Calculations on hexagonal FeNiTe3 [P-6c2, No. 188] with DFT (r2SCAN) yield a number of 5p electrons per tellurium atom in filled states of 4.3 and a normalized first moment of the occupied Te 5p projected density of states about E_F of -3.56 eV.
With r2SCAN+rVV10, we obtain for VSbO2F6 [P-1] a number of 2p electrons per oxygen atom in filled states of 4.7, an occupied O 2p band centre relative to the VBM of -1.84 eV, a number of 2p electrons per fluorine atom in filled states of 5.5 and an occupied F 2p band centre relative to the VBM of -2.09 eV.